clean a-InGaZnO4 slab, surface Ga atom (bonded to 3 O, and to Co of the adsorbate; 1.9 Å below the adsorbate-free surface's top heavy atom) beside intact adsorbed CoCp(CO)2, adsorption density 0.86 nm⁻² by r2SCAN ΔSCF on r2SCAN+rVV10 geometries (remark: its lab check passed, but had no case like this; one small patch, and a learned potential made the glass; its calibration, in a metal, may not carry over; a bond of the surface opens) => core-level Ga 2p3/2 binding energy (from the vacuum level of the adsorbate-free surface, calibrated to one measured line) 1122.55 eV
α-cristobalite SiO2(101) with 4.9 single Si-OH groups per nm², reaction O-Si(nPr)(OMe)2* + H2O → O-Si(OH)(OMe)2* + C3H8 (co-reactant's ligand exchange; following O-H* + Si(nPr)(OMe)3 → O-Si(nPr)(OMe)2* + MeOH; the grafted Si is bonded to one O of the surface), 1.63 nm² surface cell by transition-state theory on ωB97M-V//r2SCAN+rVV10 (remark: r2SCAN+rVV10 missed its lab check on barriers; a higher saddle may lie on the way) => log10 of the rate constant of crossing the barrier in s⁻¹ (from the adsorbed state, 300 °C) -8.3, log10 of the rate constant of crossing the barrier in s⁻¹ (from the adsorbed state, 400 °C) -5.2